## Dy2O3 (Ia-3), F atom occupying an O lattice site (FO)
the study of a defect in HSE06 (with r2SCAN's lattice and size correction) results
remark: 4f levels left out
ionisation energy of the defect's deepest level with respect to the nearer band edge (HSE06): 0.45 eV
dopant donor level below the CBM (HSE06): 0.45 eV

## LiSr3TaO6 (R-3c)
HSE06 results
theoretical smallest direct gap: 5.43 eV
theoretical band gap including spin-orbit coupling: 5.43 eV
mass density: 5.85 g/cm^3
formation energy with respect to competing phases: -16 meV per atom

## Au3Dy3Sb4 (I-43d)
HSE06 results
remark: 4f levels left out
theoretical band-gap energy: 0.9 eV

## AlV5C2 (Cmcm), non-spin-polarized
r2SCAN results
V/N: 12 Å3/atom